DFT results

## ScZrCuZn intermetallic (P4mm, #99)
DFT-r2SCAN results
c-axis unscreened plasma energy: 2.917 eV
direction-averaged ρλ: 15.29 10⁻¹⁶ Ω m²
ρλ figure of merit for basal-plane transport: 13.01 10⁻¹⁶ Ω m²
product of resistivity and electron mean free path along the c direction: 23.49 10⁻¹⁶ Ω m²